compound & space group & system & method & remark & result \\
\hline
Cu$_3$NbS$_4$ (copper niobium sulfide) & I-42m, #121 & fixed Cu$_3$NbSe$_4$ cell & r²SCAN & - & mean nearest-neighbour distance 2.389 Å; mean distance between the sulfur site and the 4 closest atoms 2.420 Å \\
Cd2Hg3S3Se2 & R-3m & on the lattice of Cd2Pb3S3Se2 & r²SCAN & - & mean nearest-neighbour distance 2.898 Å; mean distance between the mercury site and the 6 closest atoms 2.941 Å \\
NbCr$_2$Se$_5$S & Cm, #8 & +1% [010] uniaxial strain, lateral dimensions fixed & rev-vdW-DF2 & - & mean nearest-neighbour distance 2.448 Å; distance from selenium to the closest atom in its first coordination shell 2.467 Å; first-shell Se bond distance (max.) 2.610 Å \\
CaPdS$_2$O & Cmcm, #63 & fixed SrPdS$_2$O cell & r²SCAN & - & mean nearest-neighbour distance 2.249 Å; mean distance between the calcium site and the 2 closest atoms 2.617 Å \\
Au5InF8 & C2/m & - & HSE & doubtful: two programs disagree under PBEsol & mean nearest-neighbour distance 2.047 Å \\
Hg$_6$ZnCd$_5$Se$_4$Te$_8$ & Fmm2, #42 & shear strain of +2.4% between the [100] and [010] directions & r²SCAN & - & mean nearest-neighbour distance 2.732 Å; distance from mercury to the closest atom in its first coordination shell 2.708 Å; first-shell Hg bond distance (max.) 2.837 Å \\
FeC$_6$Ge$_2$N$_6$ & P-3, #147 & - & rev-vdW-DF2 & - & mean nearest-neighbour distance 1.331 Å \\
Si$_2$CP$_4$ & Aea2, #41 & shear strain of +1.8% between the [010] and [100] directions & HSE & - & mean nearest-neighbour distance 1.988 Å; distance from carbon to the closest atom in its first coordination shell 1.626 Å; first-shell C bond distance (max.) 1.627 Å \\
Sc$_3$Sb$_2$Te & P6$_3$/mmc, #194 & +2% [1-100] uniaxial strain, lateral dimensions fixed & r²SCAN & - & mean nearest-neighbour distance 2.930 Å; distance from tellurium to the closest atom in its first coordination shell 3.044 Å; first-shell Te bond distance (max.) 3.066 Å \\
Ni5LiP & P4/mmm & +4.5% uniaxial strain along [110], other dimensions held & r²SCAN & - & mean nearest-neighbour distance 2.308 Å; distance from nickel to the closest atom in its first coordination shell 2.231 Å; first-shell Ni bond distance (max.) 2.613 Å \\
tin cadmium oxide Sn$_3$CdO$_4$ & Amm2, #38 & fixed Sn$_3$ZnO$_4$ cell & r2SCAN+rVV10 & - & mean nearest-neighbour distance 2.162 Å; mean distance between the cadmium site and the 4 closest atoms 2.254 Å \\
A-type Y2O3 & P-3m1 & -3% uniaxial strain along [11-20], other dimensions held & HSE & - & mean nearest-neighbour distance 2.232 Å; distance from oxygen to the closest atom in its first coordination shell 2.163 Å; first-shell O bond distance (max.) 2.573 Å \\